First-principles data

amorphous InGaZnO4 of low density (4.75 g/cm³), In atom (bonded to 4 O and 1 H; to 5 O without the defect; 1.97 Å from the defect) at an O vacancy holding one H (charge +1; as H on metal; the missing O was bonded to 3 In; nearest metals In at 2.2 Å, In at 2.2 Å, In at 3.0 Å, Zn at 3.2 Å and In at 3.7 Å)
functional: HSE06 on r2SCAN geometries
remark: such values missed their lab check, which had only other elements; a learned potential made the glass
quadrupole coupling C_Q of ¹¹⁵In: 242 MHz

Si, interstitial Fe (Fe_i), charge state +1, 3 unpaired electrons, free-carrier scattering neglected, defect concentration 1 × 10²⁰ cm⁻³
functional: r2SCAN + T-matrix and Boltzmann transport
remark: this method missed its lab check on dopants that give free carriers; leaves out scattering by the defect's spin or reorientation; rough, as its electronic state depends on the k-points
lattice thermal conductivity at 300 K (free paths limited by boundaries to 20 nm): 13.8 W/(m K)
lattice thermal conductivity at 300 K (free paths limited by boundaries to 100 nm): 26.7 W/(m K)
lattice thermal conductivity at 300 K (free paths limited by boundaries to 1000 nm): 42.7 W/(m K)

outward N diffusion at IrSi(011) (Si-terminated), axes b < a < c, 1.3 N atoms/nm², from its most stable site 2.15 to 4.3 Å deep to that up to 2.15 Å deep
functional: BEEF-vdW + harmonic transition-state theory on rescaled rev-vdW-DF2 geometries and vibrations
remark: not checked against measurements; a whole plane shifted sideways, so it may depend on the slab's size
log10 of the rate constant in s⁻¹ (200 °C): 0.1
log10 of the rate constant in s⁻¹ (300 °C): 2.3
log10 of the rate constant in s⁻¹ (400 °C): 3.9

amorphous-phase Al2O3, reaction Al-O + HBr → Al-Br + H-O of one molecule with one Al-O bond, for one representative 1.74 Å Al–O bond, attacked Al coordinated by 4 O, leaving O by 3 Al, at 114° and 116° to the breaking bond
functional: PBE0-D3(BJ) on r2SCAN+rVV10 geometries
remark: a learned potential made the glass; the highest of 2 saddles; the attacked bond doesn't fully break; a higher saddle may lie on the way; the search may have missed a lower form
theoretical gap of the cell at Γ (at the transition state): 5.38 eV

single Cu adatom on a 1-ML pseudomorphic Ta overlayer on Mo(110)
functional: r2SCAN+rVV10
remark: not checked against measurements; the added element's arrangement is assumed
hopping diffusion barrier in the easiest direction: 0.287 eV

gaseous IrO2Br2, name: dibromodioxoiridium
functional: ωB97M-V//ωB97X-D3(BJ)
remark: not checked against measurements; unsure, as CCSD(T) disagrees
adiabatic ionization energy: 9.67 eV
adiabatic electron affinity: 4.23 eV

SO2 on unpassivated NiSi(010) in Pnma notation (short axis = b), adsorbed as the whole molecule, 0.89 per square nanometre
functional: rev-vdW-DF2
remark: may include a relaxation of the slab itself; the thin slab distorts; the surface is metastable, as it has a lower form
shortest bond from adsorbate O to surface Si: 1.73 Å

AuCd-type IrMo
functional: RPBE
remark: not checked against measurements
ballistic conductance per area (across the (111) plane): 1.12 ×10¹⁵ S/m²
ballistic conductance per area (mean over all planes): 1.08 ×10¹⁵ S/m²

Ge, interstitial B (B_i)
functional: G₀W₀@r2SCAN + r2SCAN relaxation energies
remark: an unsure finite-size correction; a lower state may be missing; spin-orbit coupling matters here, and is left out; a charge may not be stable; not converged with the cell's size; not checked against measurements
transition level above valence band (0/-1): 0.55 eV

the reaction SiH3CH3* → CH3* + SiH3* on Si-terminated tetragonal WSi2(112)
functional: rev-vdW-DF2
remark: not checked against measurements
reaction energy (each species adsorbed separately): -1.20 eV

4H-SiC (space group P63mc), B on C's site next to B on Si's site, 4H polytype, charge -1, spin 1/2, on the hexagonal site of Si and the quasi-cubic site of C, about Cs symmetry, nucleus: Si with 4 C at 1.88 to 1.90 Å, 4.65 Å from the atom with the most spin, mean of 2 alike
functional: DD-PBE0 on HSE06 geometries
net spin on the atom (in its Voronoi cell): 0.020 electrons

Pca2₁ HfO2 with 6.25% Ca on cation sites, compensated by vacancies on 3.12% of O sites, (111) film, -2% biaxial strain, Hf30Ca2O62 SQS cell, single domain, axis 1 = long axis, axis 3 ∥ P (fluorite reference)
functional: PBEsol
remark: not checked against measurements
elastic constant C44: 86 GPa
elastic constant C55: 81 GPa
elastic constant C66: 114 GPa